Calculations on wurtzite AlN with Zn on 16.7% of the cation sites and Ge on 16.7% of the cation sites (stress-free, one quasi-random Al32Zn8Ge8N48 cell, uniform polarization reversal through the layered hexagonal structure) with DFT-PBEsol (remark: the same calculation in r2SCAN+rVV10 missed its lab check; real films switch at far lower fields) yield an intrinsic coercive field from the maximum slope of the switching path, forward of 35.3 MV/cm and an intrinsic Ec from the steepest slope of the path (backward) of 34.3 MV/cm.

With DFT-r2SCAN, we obtain for polar orthorhombic (Pca21) ZrO2 with Er on 6.25% of the cation sites and compensating vacancies on 1.56% of the O sites ((001) film at -2% biaxial strain, one quasi-random Zr30Er2O63 cell, uniform polarization reversal with the polar and spacer layers swapping roles) (remark: the same calculation in r2SCAN+rVV10 missed its lab check; real films switch at far lower fields) an intrinsic coercive field from the maximum slope of the switching path, forward of 7.5 MV/cm and an intrinsic Ec from the steepest slope of the path (backward) of 5.5 MV/cm.

With DFT (LDA), we obtain for wurtzite Zn0.67Mg0.33O with Se on 4.17% of the anion sites (stress-free, one quasi-random Zn32Mg16O46Se2 cell, uniform polarization reversal through the layered hexagonal structure) (remark: the same calculation in r2SCAN+rVV10 missed its lab check; real films switch at far lower fields) an intrinsic coercive field from the maximum slope of the switching path, forward of 12.7 MV/cm and an intrinsic Ec from the steepest slope of the path (backward) of 11.7 MV/cm.

With DFT-r2SCAN, we obtain for polar o-Hf0.5Zr0.5O2 with 6.25% of the cations replaced by Ho and 1.56% of the O sites left vacant as compensation (cell relaxed to zero stress, single Hf15Zr15Ho2O63 SQS, all units switched together through Pbcm, oxygen penetrating the cation planes) (remark: the same calculation in r2SCAN+rVV10 missed its lab check; real films switch at far lower fields) an intrinsic coercive field from the maximum slope of the switching path, forward of 17.9 MV/cm and an intrinsic Ec from the steepest slope of the path (backward) of 16.9 MV/cm.

Calculations on polar o-HfO2 with 3.12% of the cations replaced by Be and 1.56% of the O sites left vacant as compensation (ε = -2% (biaxial), (111) film, Hf31BeO63 SQS supercell, uniform P reversal along the tetragonal-mediated path) with DFT-PBEsol (remark: the same calculation in r2SCAN+rVV10 missed its lab check; the tetragonal structure is distorted; real films switch at far lower fields) yield an intrinsic coercive field from the maximum slope of the switching path, forward of 13.7 MV/cm and an intrinsic Ec from the steepest slope of the path (backward) of 14.7 MV/cm.

Calculations on wurtzite-type AlN with beryllium substituted on 12.5% and germanium on 12.5% of the cation sites (zero stress, one Al36Be6Ge6N48 SQS supercell, coherent switching path through the planar layered-hexagonal structure) with DFT-PBEsol (remark: the same calculation in r2SCAN+rVV10 missed its lab check; real films switch at far lower fields) yield an intrinsic coercive field from the maximum slope of the switching path, forward of 28.8 MV/cm and an intrinsic Ec from the steepest slope of the path (backward) of 28.9 MV/cm.

With DFT-PBEsol, we obtain for polar o-ZrO2 with 6.25% of the cations replaced by Ho and 1.56% of the O sites left vacant as compensation (cell relaxed to zero stress, single Zr30Ho2O63 SQS, all units switched together through Pbcm, oxygen penetrating the cation planes) (remark: the same calculation in r2SCAN+rVV10 missed its lab check; real films switch at far lower fields) an intrinsic coercive field from the maximum slope of the switching path, forward of 15.7 MV/cm and an intrinsic Ec from the steepest slope of the path (backward) of 14.7 MV/cm.

Calculations on polar orthorhombic (Pca21) Hf0.5Zr0.5O2 (ε = +1% (biaxial), (011) film, Hf16Zr16O64 SQS supercell, uniform P reversal along the tetragonal-mediated path) with DFT-PBEsol (remark: the same calculation in r2SCAN+rVV10 missed its lab check; real films switch at far lower fields) yield an intrinsic coercive field from the maximum slope of the switching path, forward of 13.8 MV/cm and an intrinsic Ec from the steepest slope of the path (backward) of 13.5 MV/cm.

Calculations on wurtzite GaN with Mg on 8.33% of the cation sites and Zr on 8.33% of the cation sites ((0001) film at +2% biaxial strain, one quasi-random Ga40Mg4Zr4N48 cell, uniform polarization reversal through the layered hexagonal structure) with DFT-PBEsol (remark: the same calculation in r2SCAN+rVV10 missed its lab check; real films switch at far lower fields) yield an intrinsic coercive field from the maximum slope of the switching path, forward of 26.6 MV/cm and an intrinsic Ec from the steepest slope of the path (backward) of 26.4 MV/cm.

With DFT (LDA), we obtain for polar orthorhombic ZrO2 (space group Pca2_1) with 6.25% of the cations replaced by La and 6.25% by Ta (Zr28La2Ta2O64 SQS (one configuration), (001) film strained biaxially by 0%, collective polarization reversal, anions crossing the cation planes, Pbcm-mediated) (remark: the same calculation in r2SCAN+rVV10 missed its lab check; real films switch at far lower fields) an intrinsic coercive field from the maximum slope of the switching path, forward of 14.6 MV/cm and an intrinsic Ec from the steepest slope of the path (backward) of 14.6 MV/cm.

Calculations on polar orthorhombic HfO2 (space group Pca2_1) with 3.12% of the cations replaced by Sc and 3.12% by P (cell relaxed to zero stress, single Hf30ScPO64 SQS, all units switched together through Pbcm, oxygen penetrating the cation planes) with DFT-PBEsol (remark: the same calculation in r2SCAN+rVV10 missed its lab check; real films switch at far lower fields) yield an intrinsic coercive field from the maximum slope of the switching path, forward of 31.7 MV/cm and an intrinsic Ec from the steepest slope of the path (backward) of 34.5 MV/cm.

Calculations on polar o-ZrO2 with 12.5% of the cations replaced by Ga and 3.12% of the O sites left vacant as compensation (Zr28Ga4O62 SQS (one configuration), (111) film strained biaxially by +2%, collective polarization reversal, anions crossing the cation planes, Pbcm-mediated) with DFT-PBEsol (remark: the same calculation in r2SCAN+rVV10 missed its lab check; the polar phase is strongly distorted; includes an atom's hop to another site; real films switch at far lower fields) yield an intrinsic coercive field from the maximum slope of the switching path, forward of 12.7 MV/cm and an intrinsic Ec from the steepest slope of the path (backward) of 10.2 MV/cm.